Compound & Symmetry & Case & Theory & Remark & Result \\
\hline
post-aragonite barium carbonate & - & Na_{Ba} defect & r2SCAN with HSE06 band edges & further charges may be stable & zero phonon line (electron capture at charge 0) 5.27 eV; relaxation energy (electron capture at charge 0) 1.36 eV; mean phonon energy (electron capture at charge 0) 70 meV; classical barrier to nonradiative capture (electron capture at charge 0) 2.81 eV; emission peak if radiative (electron capture at charge 0) 3.91 eV; emission width at 300 K (electron capture at charge 0) 0.78 eV \\
monoclinic Ba4Mg(CN2)4F2 & #14 & (001) surface, terminated by BaN2 over C, from the bulk band edges & HSE06 & - & electron affinity -0.02 eV \\